Computed values

Q: What does PBEsol ΔSCF on r2SCAN+rVV10 geometries give for a B atom (bonded to 3 Cl, and to O of the surface) of intact adsorbed BCl3 on (0001) surface of α-quartz (SiO$_{2}$) with 9.7 geminal silanol groups per nm² (adsorbed at an areal density of 0.70/nm²) (remark: not checked against measurements)?
A: The ΔBE(B 1s) vs. gas-phase BCl$_{3}$ (reference B bonded to 3 Cl) is -1.18 eV.

Q: What does r2SCAN ΔSCF give for B on Si's site next to P on Si's site in 4H-SiC [P63mc] (4H polytype, charge 0, on the Si site with 4 C at 1.89 to 1.90 Å and the Si site with 4 C at 1.88 to 1.89 Å, atom: B with 4 C at 1.74 to 1.84 Å, part of the defect) (remark: such values missed their lab check, which had only other elements)?
A: The B 1s binding energy minus that of boron substituting for silicon in charge state -1 is 0.51 eV, the initial-state B 1s binding-energy shift with respect to the B_Si defect with charge -1 is 0.50 eV and the final-state screening term in ΔE$_{B}$(B 1s) relative to B_Si(q = -1) is 0.01 eV.

Task: estimate the PBEsol ΔSCF on r2SCAN+rVV10 geometries result for a B atom (in BCl2H5HfN3; bonded to 2 N and 2 Cl) of the adsorbed product of the step Hf-N-H* + BCl3 → Hf-N-BCl2* + HCl (earlier: HfCl4 binds at N-H and loses Cl as HCl, then NH3 replaces the grafted group's Cl with NH2, releasing HCl (three times)) on Si$_{3}$N$_{4}$(0001) (β phase, NH$_{2}$: 6.0 nm⁻², NH: 6.0 nm⁻²) (adsorbed at an areal density of 0.67/nm²) (remark: not checked against measurements; the product may have lower forms).
Answer: ΔBE(B 1s) vs. gas-phase BCl$_{3}$ (reference B bonded to 3 Cl) -4.95 eV

Task: estimate the HSE06 ΔSCF on r2SCAN geometries result for Al on B's site in h-BN [P63/mmc] (at the measured lattice, charge 0, atom: B with 3 N at 1.43 to 1.50 Å, 2.7 Å from the defect) (remark: such values missed their lab check, which had only other elements).
Answer: B 1s core-level binding energy shift from the defect-free crystal 0.77 eV

Task: estimate the HSE06 ΔSCF on r2SCAN geometries result for P$_{Ge}$-B$_{Ge}$ in alpha-Ge (at the measured lattice, charge 0, atom: B with 1 P at 2.06 Å and 3 Ge at 2.17 Å, part of the defect) (remark: such values missed their lab check, which had only other elements; one k-point can split like atoms by about 0.3 eV).
Answer: B 1s binding energy minus that of boron substituting for germanium in charge state -1 0.69 eV

Q: What does PBEsol ΔSCF on r2SCAN geometries give for Cu$_{i}$-B$_{Si}$ in diamond cubic Si [Fd$\bar{3}$m, No. 227] (charge 0, atom: B with 4 Si at 2.06 to 2.16 Å and 1 Cu at 2.10 Å, part of the defect) (remark: such values missed their lab check, which had only other elements; one k-point can split like atoms by about 0.3 eV)?
A: The B 1s binding energy minus that of boron substituting for silicon in charge state -1 is 0.79 eV.

Q: What does HSE06 ΔSCF on r2SCAN+rVV10 geometries give for a B atom (bonded to 3 Cl, and to O of the surface) of intact adsorbed BCl3 on bare α-Al2O3(0001) (coverage 0.73 per nm²) (remark: not checked against measurements; at best metastable, as a reacted form is lower; a bond of the surface opens)?
A: The ΔBE(B 1s) vs. gas-phase BCl$_{3}$ (reference B bonded to 3 Cl) is -0.81 eV.